Computed values

PBE0 gives BiAgBa (P6_3/mmc) (remark: doubtful: the k-mesh, or the interpolation on it, may be too coarse) a calculated energy gap of 0.49 eV.